Al<sub>2</sub>PAs in Cm, (010) face, 6.0-Å-thick slab
functional: DFT (r2SCAN)
EA: 5.07 eV

Ni<sub>2</sub>CuSn in Cmcm, (001) face, 6.5-Å-thick slab
functional: DFT (LDA)
workfunction: 4.88 eV

MgZn<sub>3</sub>O<sub>4</sub> in Pm-3m, N replacing O (next to 2 Mg and 4 Zn), substituted fraction x = 1/16
functional: DFT (PBEsol)
ΔE<sub>sub</sub>: 4.65 eV

TiTaSi<sub>4</sub> in C2, Ga replacing Si (site 4 of 4), substituted fraction x = 1/20
functional: DFT (PBEsol)
remark: doubtful: it includes the strain energy of another functional's geometry
ΔE<sub>sub</sub>: -0.10 eV

matlockite-type SrFCl in P4/nmm
functional: vdW-DF-C09
computed widest band gap in the vicinity of the Fermi level: 6.176 eV
computed occupied-unoccupied gap: 6.176 eV

L11 CuNi in R-3m, (11-20) face, 6.2-Å-thick slab
functional: DFT (LDA)
E<sub>surf</sub>: 2.63 J/m2

B<sub>2</sub>S<sub>2</sub>Te in I4<sub>1</sub>md, Sb replacing S, substituted fraction x = 1/12
functional: DFT (PBE)
remark: doubtful
ΔE<sub>sub</sub>: 1.90 eV

CoNiGeSi3 in R3m, (11-20) surface, 7.7 Å film
functional: DFT (LDA)
density of states N(E) averaged over approximately E<sub>F</sub> ± 0.2 eV: 0.445 states/eV per atom

HfSnS<sub>4</sub> in Imma, (110) face, 10.3-Å-thick slab
functional: DFT (PBEsol)
EA: 5.09 eV

Hg<sub>2</sub>ZnTe<sub>3</sub> in Imm2, (010) face, 20.6-Å-thick slab
functional: HSEsol
computed VBM–CBM gap: 0.95 eV

Au<sub>5</sub>CuSn<sub>6</sub> in P-3m1, (10-10) face, 11.4-Å-thick slab
functional: DFT (PBE)
mean distance to the closest neighbouring atom: 2.769 Å
distance between the top and bottom atomic planes of the slab: 9.781 Å
shortest interatomic contact: 2.613 Å

PtTe in R-3m, two-dimensional crystal, 1-layer
functional: rev-vdW-DF2
density of states N(E) averaged over approximately E<sub>F</sub> ± 0.2 eV: 0.610 states/eV per atom

Bi<sub>4</sub>InSbTe<sub>9</sub> in Cm, two-dimensional crystal, 2 ML
functional: PBE+D3(BJ)
mean distance to the closest neighbouring atom: 3.038 Å
height difference Δz between the highest and lowest atoms: 17.61 Å
avg. interlayer spacing: 10.09 Å

stishovite (SiO<sub>2</sub>), (110) face, 11.8-Å-thick slab
functional: DFT (LDA)
E<sub>surf</sub>: 1.63 J/m2
measured: SiO2 (amorphous): mean surface energy 0.27 J/m² (surface enthalpy)

nevskite (BiSe), Sb replacing Bi (site 2 of 3), 16.7% Sb-doped
functional: hybrid DFT (HSE06)
computed occupied-unoccupied gap: 0.121 eV

MgHg<sub>2</sub>, film with its surfaces parallel to the (001) planes, roughly 14 angstroms thick, using the ordered phase's crystallographic axes, outermost mercury atoms replaced by cadmium
functional: vdW-DF-C09
workfunction: 3.73 eV

CdHg<sub>2</sub>Te<sub>3</sub> in P3m1, (11-20) face, 4.6-Å-thick slab
functional: DFT (r2SCAN)
E<sub>surf</sub>: 0.15 J/m2

Hg<sub>4</sub>ZnTe<sub>5</sub> in Imm2, (100) face, 6.7-Å-thick slab
functional: DFT (LDA)
mean distance to the closest neighbouring atom: 2.672 Å
distance between the top and bottom atomic planes of the slab: 4.966 Å
shortest interatomic contact: 2.538 Å

Ag<sub>2</sub>CuAl<sub>3</sub> in P3m1, In replacing Al (next to 3 Ag and 9 Al), substituted fraction x = 1/12
functional: DFT (PBE)
lattice constant a: 2.937 Å
unit cell dimension c: 13.15 Å
mean dopant-site bond length (CN = 12): 2.917 Å
change in cell volume per atom: 2.393 %

HfTiGe<sub>2</sub>Si<sub>2</sub> in F222
functional: DFT (PBEsol)
ΔE<sub>f</sub>: -0.55 eV/atom

CdCrSe2 in R3m, (11-20) surface, 4.2 Å film
functional: WC
net magnetization: 1.00 μB/atom

kochkarite (PbBi<sub>4</sub>Te<sub>7</sub>), neutral Pb-on-Bi antisite defect (site 1 of 2), supercell size: 36 atoms, reference: pure elements
functional: PBEsol+D3
remark: doubtful: it includes the strain energy of another functional's geometry
formation energy: 0.22 eV

ZnTe in P6<sub>3</sub>mc, (10-10) face, 11.1-Å-thick slab
functional: DFT (PBEsol)
mean distance to the closest neighbouring atom: 2.572 Å
distance between the top and bottom atomic planes of the slab: 10.38 Å
shortest interatomic contact: 2.476 Å

Sn<sub>2</sub>Si<sub>3</sub>Ge<sub>5</sub> in Imm2
functional: PET-OMAD-S (machine-learned potential)
mean atomic volume: 23.8 A^3/atom